Calculated properties

According to DFT (PBEsol), Li2SiSe2S [Cc] (remark: doubtful) has a conduction-band effective mass of 0.46 m_0.